{"compound": "VS2 (vanadium disulfide)", "system": "sheet", "method": "DFT (PBE)", "lattice constant a [Å]": 3.185, "mean distance to the nearest neighbour [Å]": 2.371, "height between the outermost atoms [Å]": 2.992, "shortest distance from V to its first shell of neighbours [Å]": 2.371, "longest distance from V to its first shell of neighbours [Å]": 2.371}